DFT results

Compound, Space group, System, Method, Remark, Result
thermal ALD of NiSi2 on Si-terminated NiSi2(111) using Ni(Me-amd)2 followed by SiH4, -, "doses: 10 Pa for 2 s then 100 Pa for 10 s, with 5 s purges, Me-amd: N,N'-dimethylacetamidinate", a mean-field microkinetic model on r2SCAN+rVV10//rev-vdW-DF2 (worse than guessing on published processes), "this model missed its lab check; growth from the precursor alone may be false; the precursor already loosens a ligand as it lands; the model has no sink for the precursor's carbon, so any that stays limits growth; saturation is unsure, as dense layers rebuild the surface; no growth of NiSi2, with solid Si3N4 favoured; that may be false, as this functional puts deposition too far uphill", net growth per cycle (GPC) of Ni at 100 °C 0.00 atoms/nm²; net growth per cycle (GPC) of Si at 100 °C 0.00 atoms/nm²
Ni2Al3, "P-3m1, no. 164", Mg interstitial, RPBE + defect scattering theory, not checked against measurements, "average residual resistivity per at.% over crystal directions, dilute limit 1.98 μΩ cm per at.%"
gaseous V(O)H3, -, name: trihydridooxovanadium, ωB97M-V without VV10//ωB97X-D3(BJ), not checked against measurements, rotationally averaged electronic polarisability in the static limit 6.48 Å^3
gaseous GaMe2(CH2SiMe3), -, name: dimethyl(trimethylsilylmethyl)gallium, B2GP-PLYP-D3(BJ)//ωB97X-D3(BJ), not checked against measurements, IE_ad 8.11 eV
solid MgO, Fm-3m, etch reaction MgO(s) + 2 HCl(g) + PMe3(g) → MgCl2(PMe3)(g) + H2O(g), ωB97M-V//r2SCAN+rVV10, only r2SCAN+rVV10 has a lab check's verdict, overall reaction energy per atom removed 0.37 eV
gas-phase dissociation ReO2(OMe) → ReO2 + OCH3, -, -, B2GP-PLYP-D3(BJ)//ωB97X-D3(BJ), not checked against measurements, D_0 5.05 eV
CCCC adsorbed on the Al-terminated Al3Ta(110) surface, -, -, optB88-vdW//rev-vdW-DF2, the same calculation in rev-vdW-DF2 missed its lab check, formation energy referenced to gas-phase CH4 and H2 7.38 eV
wurtzite AlN with Ca on 8.33% of the cation sites and Si on 8.33% of the cation sites, -, "stress-free, one quasi-random Al40Ca4Si4N48 cell, uniform polarization reversal through the layered hexagonal structure", DFT-r2SCAN, not checked against measurements, activation barrier for ferroelectric switching 258.5 meV per formula unit; total energy change on polarization reversal with the dopant configuration frozen 1.9 meV per formula unit; spontaneous polarization Ps (half the switched charge along c) 132.6 μC cm⁻²